## Cs2KCuF6 (space group Fm-3m), -0.8% biaxial strain in the (111) plane
PBEsol+D3(BJ) results
calculated bandgap energy: 1.08 eV

## Se4SnTa (space group P2/m, #10)
r2SCAN+D3(BJ) results
calculated bandgap energy: 0.00 eV